orthorhombic BaBiSb (space group Cmcm, No. 63) by r2SCAN+rVV10 → avg. Im ε_inter for λ from 800 to 2500 nm 18